DFT results

compound, space group, case, method, result
Rb2PdC2, P-3m1, -1.5% biaxial strain in the (0001) plane, PBE, wavenumber of the lowest-lying optical phonon at the Brillouin zone centre (negative if imaginary) 40.03 cm⁻¹; average high-frequency dielectric constant 5.012; directionally averaged long-wavelength refractive index 2.239
HgZnSeTe, Pmm2, -, PET-OMat-S (machine-learned potential), wavenumber of the lowest-lying optical phonon at the Brillouin zone centre (negative if imaginary) 30.32 cm⁻¹
Ti2Nb3WN6, #156, -, SevenNet-l3i5 (machine-learned potential), wavenumber of the lowest-lying optical phonon at the Brillouin zone centre (negative if imaginary) 38.57 cm⁻¹
Mo2Ru2CP3, P3m1, -, PET-MAD-S 1.6 (machine-learned potential), wavenumber of the lowest-lying optical phonon at the Brillouin zone centre (negative if imaginary) 96.38 cm⁻¹
4H-Ge, -, "(0001) biaxial strain, ε = +2.4%", Tersoff (force field), wavenumber of the lowest-lying optical phonon at the Brillouin zone centre (negative if imaginary) 71.84 cm⁻¹
Tc2Al, #139, uniaxially strained by -2.25% along [001], optB88-vdW, wavenumber of the lowest-lying optical phonon at the Brillouin zone centre (negative if imaginary) 257.9 cm⁻¹
B2NP, #160, -, PBEsol, wavenumber of the lowest-lying optical phonon at the Brillouin zone centre (negative if imaginary) 289.4 cm⁻¹
BaPbZr2O6, #25, "(001) biaxial strain, ε_∥ = -3%, ε_⊥ = 0", PBEsol, wavenumber of the lowest-lying optical phonon at the Brillouin zone centre (negative if imaginary) 54.06 cm⁻¹; average high-frequency dielectric constant 5.537; directionally averaged long-wavelength refractive index 2.353
MnFe2Pt9, #123, -, MACE-MPA-0 (machine-learned potential), wavenumber of the lowest-lying optical phonon at the Brillouin zone centre (negative if imaginary) 62.40 cm⁻¹
Mn2PtNi9, #123, -, PET-OMat-S (machine-learned potential), wavenumber of the lowest-lying optical phonon at the Brillouin zone centre (negative if imaginary) 91.77 cm⁻¹
ordered CuGa0.5Al0.5O2, #164, -, PBEsol, wavenumber of the lowest-lying optical phonon at the Brillouin zone centre (negative if imaginary) 60.94 cm⁻¹; average high-frequency dielectric constant 5.787; directionally averaged long-wavelength refractive index 2.406; n_e − n_o -0.320
TaPO, P21/c, -, MACE-MPA-0 (machine-learned potential), wavenumber of the lowest-lying optical phonon at the Brillouin zone centre (negative if imaginary) 32.71 cm⁻¹